Simulation summary

| Formula | Symmetry | Method | Result |
|---|---|---|---|
| SrLaPt6P2 | P-4m2 | r²SCAN | volume 18.5 Å³ per atom |
| Mg9PtAu8Sn9 intermetallic | I-4m2 | r²SCAN | density 8.51 g/cm³; energy above competing phases -1 meV/atom; cohesive energy 3.38 eV/atom; states at Fermi level 0.36 per eV per atom |